With r²SCAN, we obtain for Ag1 Ba1 Tb1 Te3 (No. 63) a ρ_calc of 6.63 g/cm^3 and an E_compound − E_competing phases of -30 meV atom⁻¹.
Calculations on GdYGa2O6 (Pmc21) with r²SCAN yield a ρ_calc of 7.20 g/cm^3, an E_compound − E_competing phases of 28 meV atom⁻¹ and a cohesive energy E_c of 6.05 eV atom⁻¹.
With r²SCAN+U, we obtain for Al1 F5 Fe1 (No. 71) a ρ_calc of 3.57 g/cm^3 and an E_compound − E_competing phases of 16 meV atom⁻¹.
Calculations on La3P2Se (P-3m1) with r²SCAN yield a ρ_calc of 5.49 g/cm^3, an E_compound − E_competing phases of -3 meV atom⁻¹, a cohesive energy E_c of 5.55 eV atom⁻¹ and a D(E_F) of 0.27 per eV per atom.
Calculations on Zn8(SO)(O2)7 (R3) with r²SCANh yield a ρ_calc of 5.48 g/cm^3 and an E_compound − E_competing phases of 524 meV atom⁻¹.
With r²SCAN+rVV10, we obtain for B2 Ru3 Y1 (No. 191) a ρ_calc of 8.82 g/cm^3, an E_compound − E_competing phases of -1 meV atom⁻¹, a cohesive energy E_c of 6.67 eV atom⁻¹ and a D(E_F) of 0.59 per eV per atom.
Calculations on Pt3 Y7 (No. 186) with r²SCAN yield a ρ_calc of 7.44 g/cm^3, an E_compound − E_competing phases of 15 meV atom⁻¹, a cohesive energy E_c of 5.47 eV atom⁻¹ and a D(E_F) of 1.13 per eV per atom.
With r²SCAN, we obtain for B2 C2 Mo3 Zr1 (No. 38) a ρ_calc of 8.02 g/cm^3, an E_compound − E_competing phases of 63 meV atom⁻¹, a cohesive energy E_c of 6.77 eV atom⁻¹ and a D(E_F) of 0.32 per eV per atom.
Calculations on Zr5As2Te4 (R-3m) with r²SCAN+rVV10 yield a ρ_calc of 6.91 g/cm^3, an E_compound − E_competing phases of 12 meV atom⁻¹, a cohesive energy E_c of 5.35 eV atom⁻¹ and a D(E_F) of 0.28 per eV per atom.
Calculations on Si3 Y4 (No. 220) with LDA yield a ρ_calc of 4.59 g/cm^3, an E_compound − E_competing phases of 45 meV atom⁻¹ and a D(E_F) of 0.11 per eV per atom.
Calculations on Ir7Pt (Fm-3m) with r²SCAN yield a ρ_calc of 22.32 g/cm^3, an E_compound − E_competing phases of 53 meV atom⁻¹, a cohesive energy E_c of 6.89 eV atom⁻¹ and a D(E_F) of 1.00 per eV per atom.
Calculations on Sm2InTe (R-3m) with r²SCAN+rVV10 yield a ρ_calc of 7.36 g/cm^3, an E_compound − E_competing phases of 88 meV atom⁻¹ and a D(E_F) of 0.42 per eV per atom.
With r²SCAN, we obtain for As1 Bi1 Mg2 O6 (No. 63) a ρ_calc of 5.44 g/cm^3, an E_compound − E_competing phases of 12 meV atom⁻¹ and a cohesive energy E_c of 4.64 eV atom⁻¹.
Calculations on Au16 C1 Pd40 Ta8 (No. 99) (no spin) with r²SCAN yield a ρ_calc of 14.46 g/cm^3, a cohesive energy E_c of 4.75 eV atom⁻¹ and a D(E_F) of 0.448 per eV per atom.
With r²SCAN+rVV10, we obtain for S7 Y5 (No. 12) a ρ_calc of 4.08 g/cm^3, an E_compound − E_competing phases of -4 meV atom⁻¹, a cohesive energy E_c of 6.03 eV atom⁻¹ and a D(E_F) of 0.12 per eV per atom. In the lab, S7 Y5 (C2/m) shows a density of 4.18 g/cm³ (X-ray).
Calculations on Co1 Ti2 V2 (No. 139) with r²SCAN yield a ρ_calc of 6.12 g/cm^3, an E_compound − E_competing phases of 18 meV atom⁻¹, a cohesive energy E_c of 4.84 eV atom⁻¹ and a D(E_F) of 1.08 per eV per atom.